DFT results

* 4H-silicon carbide, O–O defect pair (O_i–O_i), 4H polytype, charge -1, spin 1/2, about C1 symmetry, nucleus: Si with 4 C at 1.86 to 1.90 Å, 1.86 Å from the atom with the most spin: HSE06 hybrid DFT (remark: this charge is never the stable one; the isotropic part lacks core polarization) weakest principal silicon-29 hyperfine coupling 10.1 MHz, intermediate-magnitude principal value of the ²⁹Si hyperfine tensor 16.1 MHz, largest-magnitude principal component of A(²⁹Si) 16.5 MHz
* diamond cubic silicon, In–Sn defect pair (In_Si–Sn_Si), charge 0, spin 1/2, about C3v symmetry, nucleus: Si with 4 Si at 2.35 to 2.36 Å, 3.76 Å from the atom with the most spin, mean of 3 alike: HSE06 hybrid DFT (remark: the isotropic part lacks core polarization) weakest principal silicon-29 hyperfine coupling -6.25 MHz, intermediate-magnitude principal value of the ²⁹Si hyperfine tensor -6.79 MHz, largest-magnitude principal component of A(²⁹Si) -19.5 MHz
* alpha-quartz silica [P3_221, No. 154], C–N defect pair (C_O–N_O), charge 0, spin 1/2, about C1 symmetry, nucleus: Si with 3 O at 1.62 to 1.64 Å and 1 C at 1.87 Å, 1.87 Å from the atom with the most spin: HSE06 hybrid DFT (remark: the isotropic part lacks core polarization) weakest principal silicon-29 hyperfine coupling 25.3 MHz, intermediate-magnitude principal value of the ²⁹Si hyperfine tensor 33.2 MHz, largest-magnitude principal component of A(²⁹Si) 36.8 MHz
* β-Si3N4 [P63/m], Ga on Si's site, charge 0, spin 1/2, about Cs symmetry, nucleus: Si with 4 N at 1.72 to 1.77 Å, 1.77 Å from the atom with the most spin, mean of 2 alike: HSE06 hybrid DFT (remark: the isotropic part lacks core polarization) weakest principal silicon-29 hyperfine coupling 25.2 MHz, intermediate-magnitude principal value of the ²⁹Si hyperfine tensor 25.3 MHz, largest-magnitude principal component of A(²⁹Si) 25.9 MHz
* sinoite (disilicon dinitride oxide), Si-site vacancy, charge -3, spin 1/2, about C1 symmetry, nucleus: Si with 2 O at 1.67 Å and 2 N at 1.67 to 1.74 Å, part of the defect, 1.67 Å from the atom with the most spin: HSE06 hybrid DFT (remark: the isotropic part lacks core polarization) weakest principal silicon-29 hyperfine coupling 23.1 MHz, intermediate-magnitude principal value of the ²⁹Si hyperfine tensor 29.7 MHz, largest-magnitude principal component of A(²⁹Si) 30.6 MHz
* zinc-blende SiGe [F-43m], interstitial Fe, an ordered alloy, charge +1, spin 3/2, about C3v symmetry, nucleus: Si with 4 Ge at 2.38 to 2.44 Å and 1 Fe at 2.50 Å, 2.5 Å from the atom with the most spin: HSE06 hybrid DFT (remark: the isotropic part lacks core polarization) weakest principal silicon-29 hyperfine coupling 4.36 MHz, intermediate-magnitude principal value of the ²⁹Si hyperfine tensor 4.36 MHz, largest-magnitude principal component of A(²⁹Si) 7.04 MHz